DFT results

crystal; symmetry; system; theory; remark; result
As3Ga6P2Sb; Cm; +3% strain applied along the [001] axis; HSE06; doubtful; "n at 589 nm 4.420; optical constant k at λ = 589 nm 0.888"
BaAl4; I4/mmm; -; vdW-DF-C09; -; electronic DOS in a window of about ±0.2 eV centered on the Fermi energy 0.281 states/eV per atom
BeCuSe2; I-42d; ε = +1% along [110], all other strain components zero; PBEsol; -; "electronic DOS in a window of about ±0.2 eV centered on the Fermi energy 0.667 states/eV per atom; energy relative to the unstrained structure 0.604 meV atom⁻¹; applied uniaxial stress (σ > 0 for tension) 1.168 GPa"
I2Li5N; Immm; -; TASK; -; effective mass of electrons 0.44 m₀
Cu2CrSe4; P-42m; -; r2SCAN+rVV10; -; mean atomic volume 22.3 Å3/atom
Cu2In2Te3S; C2; +1.6% uniaxial strain along [001]; HSE06; -; mean atomic volume 28.2 Å3/atom
Co4Cu3Pd; P-6m2; -; rSCAN; -; "electronic DOS in a window of about ±0.2 eV centered on the Fermi energy 0.724 states/eV per atom; spin polarization P close to the Fermi level -61.76 %; maximum spin magnetic moment on a single atom 1.908 μB"
Mg2ZnAl2; P2/m; -; HSE06; doubtful; electronic DOS in a window of about ±0.2 eV centered on the Fermi energy 0.299 states/eV per atom
In2Al4AsPSb4; Cm; +2.25% shear strain between [001] and [010]; r²SCAN; -; "mean NN distance 2.603 Å; shortest Al–neighbor distance in the first coordination shell 2.514 Å; maximum distance from Al to its first-shell neighbors 2.679 Å"
Ni3Ti2V; R-3m; -2% strain applied along the [1-100] axis; PBEsol; -; mean atomic volume 12.5 Å3/atom
HfAlNbN3; P3m1; -; PET-OMat-S (machine-learned potential); -; bulk elastic modulus 249 GPa
In2La2OY2; I4/mmm; -; PBEsol; -; formation energy from the elements -1.21 eV atom⁻¹